Simulation summary

| crystal | space group | case | functional | result |
|---|---|---|---|---|
| CuZn2 | P4/nmm | in the Ag2Cu lattice | PBEsol | density of states within about 0.2 eV of the Fermi level 0.306 states/eV per atom |
| Cu6InSn | P-6m2 | - | r2SCAN | density of states within about 0.2 eV of the Fermi level 0.289 states/eV per atom |
| ZnY2Si2 | Immm | - | PBEsol | density of states within about 0.2 eV of the Fermi level 0.707 states/eV per atom; shear modulus (Hill average) 59.39 GPa; Young's modulus (Hill average) 146.1 GPa; Drude plasma energy (mean over directions) 4.049 eV; resistivity times mean free path, ρλ (mean over directions) 13.14 10⁻¹⁶ Ω m²; Poisson's ratio (Hill average) 0.230 |
| Nb3CN2 | P-62m | - | WC | density of states within about 0.2 eV of the Fermi level 0.440 states/eV per atom |
| TaV | Cmmm | in the VMo lattice | HSE06 | density of states within about 0.2 eV of the Fermi level 1.226 states/eV per atom; mean Fermi velocity 5.208 10⁵ m/s |
| In2Zr4BN | P-3m1 | - | r2SCAN+rVV10 | density of states within about 0.2 eV of the Fermi level 0.380 states/eV per atom |
| Rh3BaB2 | P6/mmm | - | PBEsol+SOC | density of states within about 0.2 eV of the Fermi level 0.311 states/eV per atom |
| C49 hafnium digermanide | - | ε_biax = -1.5% in the (001) plane | r2SCAN | density of states within about 0.2 eV of the Fermi level 0.246 states/eV per atom; energy relative to the unstrained cell 5.610 meV/atom; mean in-plane stress, positive in tension -3.434 GPa |
| Pt3Si | Pm-3m | - | OFR2 | density of states within about 0.2 eV of the Fermi level 0.365 states/eV per atom; mean Fermi velocity 3.289 10⁵ m/s |
| Ga2Cu5Au | I4/mmm | - | PBEsol+D3(BJ) | density of states within about 0.2 eV of the Fermi level 0.294 states/eV per atom |
| ordered Ga0.5Al0.5O | R-3m | uniaxially strained by -2.4% along [1-100] | PBEsol | density of states within about 0.2 eV of the Fermi level 0.020 states/eV per atom; energy relative to the unstrained cell 5.970 meV/atom; uniaxial stress, positive in tension -7.795 GPa |
| Al4Ga2CuY | P4/mmm | - | SCAN+rVV10 | density of states within about 0.2 eV of the Fermi level 0.253 states/eV per atom |
| CrFeCoSn | F-43m | - | PBEsol | density of states within about 0.2 eV of the Fermi level 0.840 states/eV per atom; mean Fermi velocity 1.396 10⁵ m/s; spin polarisation near the Fermi level 93.18 %; shear modulus (Hill average) 59.69 GPa; Young's modulus (Hill average) 163.2 GPa; elastic constant C11 236.0 GPa |
| Ga3NSb2 | I-4m2 | in the In3NSb2 lattice | AM05 | density of states within about 0.2 eV of the Fermi level 0.321 states/eV per atom |
| PbZnCu2Se4 | I-4 | - | r2SCAN-L | density of states within about 0.2 eV of the Fermi level 0.317 states/eV per atom |
| ordered LaYP0.5Sb0.5Bi | P2/m | ε_biax = +2.4% in the (100) plane | optB88-vdW | density of states within about 0.2 eV of the Fermi level 0.155 states/eV per atom |